First-principles data

| crystal | case | theory | remark | result |
|---|---|---|---|---|
| amorphous fluorinated silicon oxide (SiOF) with 7 at.% fluorine (simulation cell Si₃₆F₈O₆₈) | reaction Si-F + HCl → Si-Cl + HF of one molecule with one Si-F bond, at one 1.58 Å bond picked as typical, with the attacked Si bonded to F at 1.58, O at 1.60, O at 1.60 and O at 1.62 Å, and the leaving F to 1 Si, in the product | r2SCAN+rVV10 | the glass is a bond-switching model | Bader charge of the attacked Si 3.20 e; Bader charge of the molecule's Cl -0.75 e |
| the reaction NH2* → NH* + H* on Al/Co-terminated CoAl(110) | - | harmonic transition-state theory on optB88-vdW//rev-vdW-DF2 | the same calculation in rev-vdW-DF2 missed its lab check on barriers | log10 of the forward rate constant in s⁻¹ (200 °C) 8.5; log10 of the forward rate constant in s⁻¹ (300 °C) 9.4; log10 of the forward rate constant in s⁻¹ (400 °C) 9.9; log10 of the backward rate constant in s⁻¹ (300 °C, per site at unit coverages) 3.2 |
| gas-phase ion-pair formation e⁻ + CH2CHO → CH2=C=O⁺ + H⁻ + e⁻ | parent molecule: vinoxy radical | CCSD(T)//ωB97X-D3(BJ) | not checked against measurements | thermochemical threshold energy at 0 K 10.35 eV |
| amorphous indium gallium zinc oxide with an atomic ratio of In:Ga:Zn = 1:4:1 | O atom (bonded to 1 In and 2 Ga; 3.65 Å from the defect) at interstitial H (charge -1; as a hydroxyl; nearest metals Ga at 2.4 Å, Zn at 2.6 Å, In at 2.8 Å, In at 2.9 Å and Ga at 3.2 Å) | LAK on r2SCAN geometries | such values missed their lab check; a learned potential made the glass; metals trap two of the electrons, and in HSE06 such forms are almost never as stable as charge +1 | quadrupole coupling C_Q of ¹⁷O 4.30 MHz |
| amorphous In2O3 | In atom (bonded to 5 O; to 6 O without the defect; 3.03 Å from the defect) at interstitial H (charge -1; as H on metal; nearest metals In at 1.9 Å, In at 2.0 Å, In at 2.9 Å, In at 3.0 Å and In at 3.2 Å) | r²SCAN | not checked against measurements; a learned potential made the glass; usually not the lowest form at this charge; without the cell's charged background, about 0.2 eV higher per unit of positive charge; with the core hole its sign may differ | initial-state In 1s binding-energy shift (relative to its element's mean in the defect-free film) 0.13 eV; initial-state In 1s binding-energy shift (relative to the same atom without the defect) 0.11 eV |
| wurtzite AlN doped with 16.7% Gd on the cation sites | (0001)-oriented film at +1% biaxial strain, single Al₄₀Gd₈N₄₈ special quasirandom structure, monodomain | LDA | not checked against measurements | elastic constant C11 296 GPa; elastic constant C12 130 GPa; elastic constant C13 118 GPa; elastic constant C33 272 GPa; elastic constant C44 93 GPa |
| Ru(0001)-(1×1)-H with H in all fcc hollows | C atom (in C11H24HfN3, which has no bond to the surface; bonded to H, 2 C and Hf; one of 5 alike) of reacted HfCp(NMe2)3 (turned into C11H24HfN3 (with H from the slab, with no bond to the surface)), coverage 0.99 × 10¹⁴ cm⁻² | r2SCAN on r2SCAN+rVV10 geometries | other products may be lower | Bader charge of C (ground state) -0.19 e; range of the initial-state C 1s shifts over the like atoms (highest less lowest) 0.34 eV |
| gaseous [BH2(SMe)]2 | - | PBE0-D3(BJ) | - | dipole moment 1.01 D; HOMO energy -7.38 eV; calculated HOMO-LUMO gap 7.14 eV; zero-point energy 325.4 kJ/mol; standard entropy at 298 K 378 J/(mol K); harmonic wavenumber of the strongest infrared band 2529 cm-1 |
| [Ru(C₃H₆NO₃)(H₂O)₄]2+ (solvent: water) | octahedral, doublet, ligand bound by 1 amine N and 1 carboxyl O, protonated at alcohol O; ligand, in any protonation state: L-serinate | B3LYP-D4/C-PCM with no outer waters | - | O-H bond length of the most positive H 0.974 Å; zero-point energy 546.1 kJ/mol; coordination number of Ru 6 |
| the reaction MoF6* + Si* → MoF5* + SiF* on Si-terminated hexagonal MoSi2(10-11) | - | harmonic transition-state theory on r2SCAN+rVV10//rev-vdW-DF2 | the same calculation in rev-vdW-DF2 missed its lab check on barriers; the surface itself rearranges; a lower path, on which other bonds change too, may exist; only an estimate, as no saddle converged; further bonds break past the saddle | log10 of the forward rate constant in s⁻¹ (200 °C, per site at unit coverages) 1.1; log10 of the forward rate constant in s⁻¹ (300 °C, per site at unit coverages) 3.2; log10 of the forward rate constant in s⁻¹ (400 °C, per site at unit coverages) 4.6; log10 of the backward rate constant in s⁻¹ (300 °C, per site at unit coverages) -4.2 |
| [MoF(OH)₂(H₂O)₃] (solvent: water) | six-coordinate octahedral, total spin 3/2 | B3LYP-D4/C-PCM with no outer waters | - | highest harmonic wavenumber 3816 cm-1 |
| the reaction HCOOH* → HCO* + OH* on Cu(111) | - | harmonic transition-state theory on r2SCAN+rVV10//rev-vdW-DF2 | the same calculation in rev-vdW-DF2 missed its lab check on barriers | log10 of the forward rate constant in s⁻¹ (200 °C) 0.3; log10 of the forward rate constant in s⁻¹ (300 °C) 2.3; log10 of the forward rate constant in s⁻¹ (400 °C) 3.8; log10 of the backward rate constant in s⁻¹ (300 °C, per site at unit coverages) 7.1; log10 of the reaction probability per collision from the gas (300 °C) -8.4 |
| reaction of [Fe(H₂O)₆]²⁺ with C₂H₄NO₂⁻ in water to give [Fe(C₂H₄NO₂)(H₂O)₄]⁺ and 2 H₂O | ligand, in any protonation state: glycinate | LC-ωPBE-D3(BJ)/SMD//B3LYP-D4 with no outer waters | the same calculation in ωB97M-V/SMD missed its lab check; the method's mean absolute error on like measurements is 8.8 log units | log10 of the binding constant at 25 °C 13.8 |
| the gas-phase reaction CH3CH2OH + SiCl(OSiH3)3 → HCl + Si(OSiH3)3(OCH2CH3) | second reactant: a molecular model of a chloride; surface modeled: silica | ωB97X-D3(BJ) | - | activation entropy at 298 K and 1 bar (from separated reactants, singlet path) -229.9 J/(mol K); zero-point contribution to the activation enthalpy (from separated reactants, singlet path) 10.1 kJ/mol |
| C in place of one N atom 2.1 Å below the TiN(100) surface | - | r2SCAN+rVV10 on rescaled rev-vdW-DF2 geometries | the same calculation in rev-vdW-DF2 missed its lab check on pure metals | substitution energy (C taken from gaseous CH4 minus 2 H2, N returned to gaseous NH3 minus 3/2 H2) 1.80 eV; segregation energy (from the like site 4.3 Å deep, negative if this site is favored) -0.13 eV |
| silicon-I | vanadium in an interstitial position, charge +2, spin 3/2, about Td symmetry, nucleus: Si with 4 Si at 2.34 to 2.35 Å, 4.82 Å from the atom with the most spin, mean of 4 alike | HSE06 | the isotropic part lacks core polarization | isotropic ²⁹Si hyperfine coupling a -7.27 MHz; axial ²⁹Si hyperfine coupling b (A∥ = a + 2b) -0.87 MHz |